First-principles data

Formula	Symmetry	System	Functional	Remark	Result
Y2SeO6	I-42m, no. 121	-2% (110) biaxial strain	DFT-LDA	-	electron band mass 0.69 m0
ordered MgSe0.5S0.5	P-4m2, no. 115	-	GGA-PBEsol	-	electron band mass 0.23 m0
Hf2NbSnS8	P2/m, no. 10	-	HSE06+D3(BJ)	-	volume per atom 20.5 Å³ per atom
Al5PBi2Sb2	I-4m2, no. 119	-	r²SCAN	-	harmonic average of the effective mass of holes over crystal directions 0.154 m0
Re4CrSi3	I4/mcm, no. 140	-	SevenNet-0 (machine-learned potential)	without LO-TO splitting	top zone-centre optical mode 380 1/cm
cubic perovskite SrTaO3	Pm-3m, no. 221	+3% (110) biaxial strain	r²SCAN	-	theoretical density 7.776 g/cm^3; mean nearest-neighbour distance 2.181 Å; shortest Ta–X distance (X in the first shell) 2.019 Å; longest Ta–X distance (X = first-shell neighbor) 2.076 Å; strain along the (110) plane normal -2.760 %
Cs3KRb2O6	Imm2, no. 44	+2.4% (001) biaxial strain	r²SCAN	-	volume per atom 24.8 Å³ per atom
Mn5CoZn4	P4/mmm, no. 123	-	HSE	-	volume per atom 15.0 Å³ per atom
ordered Ga0.5Al0.5Se	P-6m2, no. 187	(0001)-plane biaxial strain: -3%, cell clamped out of plane	MACE-MPA-0+D3(BJ) (machine-learned potential)	-	energy difference ΔE with respect to the unstrained lattice 19.40 meV atom⁻¹; mean in-plane stress σ∥ (positive = tensile) -4.644 GPa
gamma-TiAl	-	-	TPSS	-	density of states within about 0.2 eV of the Fermi energy 0.886 states/eV per atom; average vF 3.739 10⁵ m/s
Sr2MnWO6	P21/c, no. 14	-	TASK	not the ground state	net magnetization 0.50 μ_B/atom
ThCuPO	P4/nmm, no. 129	-	GGA-PBEsol	-	formation enthalpy -2.08 eV atom⁻¹